Calculated properties

| Formula | Symmetry | Case | Method | Remark | Result |
|---|---|---|---|---|---|
| Ir6SiGe | I-42m | - | DFT (PBEsol) | - | lowest zone-centre optic mode frequency (negative when imaginary) 67.03 cm⁻¹ |
| Zn4NiAu | P4/mmm | - | r2SCAN-L | - | mean atomic volume 14.0 Å^3/atom |
| KInSe2 | P-3m1 | - | DFT (PBEsol) | - | Debye temperature derived from elastic moduli 232.4 K |
| Ga5Al2SbAs6 | R3m | uniaxial strain ε = +2% along [11-20] | DFT (PBEsol) | without LO-TO splitting | highest Γ-point phonon frequency 366 cm⁻¹ |
| YAu2 | I4/mmm | using the HfAu2 cell parameters | DFT (PBEsol) | - | ⟨dNN⟩ 2.872 angstrom; average distance from the Y site to its 10 nearest neighbors 2.879 angstrom |
| Nb4V3Mo2 | P-3m1 | - | r2SCAN meta-GGA | - | average DOS within approximately ±0.2 eV of the Fermi level 1.099 states/eV per atom |
| CsRbAuBi | Ama2 | - | HSE06 hybrid DFT | - | computed band gap 1.34 eV |
| SnSiGe2 | Fmm2 | - | WC | - | computed band gap 0.00 eV |